In$_{2}$PTe (Imma), P = 8 GPa; r2SCAN+D3(BJ); longest distance from P to its first shell of neighbours: 2.652 Å; change in volume: -15.16 %
magnesium cadmium zinc oxide Mg$_{2}$CdZnO$_{4}$ (C2/m), -1% equibiaxial strain in (100); HSE06+D3(BJ)-ATM; calculated band gap: 2.48 eV
CdZn4Se5 (R3m), -1% biaxial strain in the (0001) plane; WC; electron effective mass: 0.09 m_e
Cs$_{4}$Si$_{3}$Te$_{3}$ (Fmm2); PET-OMAD-S (machine-learned potential); volume: 40.4 Å³/atom